transition-state theory on rev-vdW-DF2//r²SCAN+rVV10 predicts that the reaction [C4H9S]* + InMe3 → Me* + [C4H9S]InMe2 (InMe3 = trimethylindium) at a full inhibitor layer of butanethiol (bound by BuSH → C4H9S* + ½ H2; 5.6 per nm²) on bare (100) face of TiN (1.78 nm² surface unit cell, gas-phase pressure of 10 Pa) (remark: not checked against measurements; from a constrained structure, not a true saddle; in the adsorbed product the ligand only bridges to the surface; its electronic state is in doubt; other bonds change too; the constraint may raise the top; the reference layer relaxed to a lower form; with estimated vibrations) has a lg(r_net / s⁻¹) per site, competing pathways excluded, T = 150 °C of -24.2, a lg(r_net / s⁻¹) per site, competing pathways excluded, T = 250 °C of -19.8 and a lg(r_net / s⁻¹) per site, competing pathways excluded, T = 350 °C of -16.8.